Simulation summary

According to PBE0-D3(BJ)//ωB97X-D3(BJ), ion-pair production in the gas phase (e + H₂CN → N⁺ + CH₂⁻ + e) (parent molecule: methaniminyl radical) (remark: not checked against measurements) has a thermochemical threshold at 0 K of 20.58 eV.
At the B2GP-PLYP-D3(BJ)//ωB97X-D3(BJ) level, dissociative electron attachment to gas-phase InH₂(NH₂) producing InH₂⁻ and NH₂ (remark: not checked against measurements) shows a thermochemical threshold at 0 K of 1.95 eV.
According to B2GP-PLYP-D3(BJ)//ωB97X-D3(BJ), the gas-phase dissociative electron attachment e⁻ + LaCl2(NMe2) → LaCl(NMe2) + Cl⁻ (remark: not checked against measurements) has a thermochemical threshold at 0 K of 1.85 eV.
According to B2GP-PLYP-D3(BJ)//ωB97X-D3(BJ), the gas-phase dissociative ionization e⁻ + Sn(NEtMe) → Sn⁺ + NEtMe + 2 e⁻ (remark: not checked against measurements) has a thermochemical threshold at 0 K of 9.64 eV.
According to CCSD(T)//ωB97X-D3(BJ), the gas-phase dissociative ionization e⁻ + SiF3Cl → SiF3⁺ + Cl + 2 e⁻ (remark: not checked against measurements) has a thermochemical threshold at 0 K of 14.13 eV.
According to PBE0-D3(BJ)//ωB97X-D3(BJ), the gas-phase dissociative electron attachment e⁻ + BBr3 → BBr2⁻ + Br (remark: not checked against measurements) has a thermochemical threshold at 0 K of 2.75 eV.
At the CCSD(T)//ωB97X-D3(BJ) level, dissociative ionization of gas-phase GeH(OH)₂ by electron impact to give Ge(OH)₂⁺ + H + 2e⁻ (remark: not checked against measurements) shows a thermochemical threshold at 0 K of 10.84 eV.
According to r2SCAN-D4//ωB97X-D3(BJ), the gas-phase dissociative ionization e⁻ + C2F5CH=CH2 → CH2CHCF2 + CF3⁺ + 2 e⁻ (parent molecule: 3,3,4,4,4-pentafluoro-1-butene) has a thermochemical threshold at 0 K of 12.22 eV.
At the PBE0-D3(BJ)//ωB97X-D3(BJ) level, dissociative electron capture by OH to give O + H⁻ in the gas phase (remark: not checked against measurements) shows a thermochemical threshold at 0 K of 3.73 eV.
According to r2SCAN-D4//ωB97X-D3(BJ), the gas-phase dissociative electron attachment e⁻ + Al(C5Me5)Me → Al(C5Me5) + CH3⁻ (remark: not checked against measurements) has a thermochemical threshold at 0 K of 1.30 eV.
At the ωB97M-V//ωB97X-D3(BJ) level, gas-phase negative ion formation via e⁻ + TaCl₄(OH) → TaCl₃(OH)⁻ + Cl (remark: not checked against measurements; far from the other functionals; spin-contaminated) shows a thermochemical threshold at 0 K of 2.08 eV.
According to B2GP-PLYP-D3(BJ)//ωB97X-D3(BJ), the gas-phase dissociative electron attachment e⁻ + SiMe3(tBu) → SiMe2(tBu) + CH3⁻ (remark: not checked against measurements) has a thermochemical threshold at 0 K of 3.89 eV.
According to B2GP-PLYP-D3(BJ)//ωB97X-D3(BJ), the electron-induced breakup of a free Nb(SH) molecule into atomic niobium, the SH⁺ cation and 2 outgoing electrons (remark: not checked against measurements) has a thermochemical threshold at 0 K of 13.93 eV.
At the r2SCAN-D4//ωB97X-D3(BJ) level, dissociative electron attachment to gas-phase ZrOI yielding O⁻ and ZrI (remark: not checked against measurements; a ground state's spin is unsure) shows a thermochemical threshold at 0 K of 6.33 eV.
At the ωB97M-V//ωB97X-D3(BJ) level, gas-phase negative ion formation via e⁻ + WI₂ → WI⁻ + I (remark: not checked against measurements; includes a large, rough spin-orbit shift; a ground state's spin is unsure) shows a thermochemical threshold at 0 K of 1.31 eV.
According to ωB97M-V//ωB97X-D3(BJ), dissociative electron attachment to gas-phase InClI₂ yielding I⁻ and InClI (remark: not checked against measurements) has a thermochemical threshold at 0 K of -0.40 eV.
At the B2GP-PLYP-D3(BJ)//ωB97X-D3(BJ) level, the gas-phase dissociative electron attachment e⁻ + TiCp(NMe2)3 → Ti(NMe2)3⁻ + Cp (remark: not checked against measurements; a ground state's spin is unsure) shows a thermochemical threshold at 0 K of 3.79 eV.
According to r2SCAN-D4//ωB97X-D3(BJ), the Ni⁺ + O₂CH + 2e⁻ product channel in the electron ionization of gas-phase Ni(O₂CH) (remark: not checked against measurements) has a thermochemical threshold at 0 K of 12.10 eV.
At the B2GP-PLYP-D3(BJ)//ωB97X-D3(BJ) level, the gas-phase dissociative electron attachment e⁻ + GeH2(iPr) → GeH(iPr) + H⁻ (remark: not checked against measurements) shows a thermochemical threshold at 0 K of 1.85 eV.
At the ωB97M-V//ωB97X-D3(BJ) level, the gas-phase dissociative electron attachment e⁻ + HfCp(OMe)2 → HfCp(OMe) + OCH3⁻ (remark: not checked against measurements; spin-contaminated) shows a thermochemical threshold at 0 K of 3.44 eV.
According to ωB97M-V//ωB97X-D3(BJ), the gas-phase dissociative ionization e⁻ + SiH3(iBu) → SiH2(iBu) + H⁺ + 2 e⁻ (remark: not checked against measurements) has a thermochemical threshold at 0 K of 17.40 eV.
According to PBE0-D3(BJ)//ωB97X-D3(BJ), the EI fragmentation Zr(SH)₄ + e⁻ → [SH]⁺ + Zr(SH)₃ + 2e⁻ (gas phase) (remark: not checked against measurements) has a thermochemical threshold at 0 K of 14.15 eV.
According to r2SCAN-D4//ωB97X-D3(BJ), the gas-phase dissociative electron attachment e⁻ + HfCl3(NC4H8) → HfCl3⁻ + NC4H8 (ligand: pyrrolidino) (remark: not checked against measurements) has a thermochemical threshold at 0 K of 2.88 eV.
According to B2GP-PLYP-D3(BJ)//ωB97X-D3(BJ), the gas-phase dissociative ionization e⁻ + SiFClI → SiFI + Cl⁺ + 2 e⁻ (remark: not checked against measurements) has a thermochemical threshold at 0 K of 15.74 eV.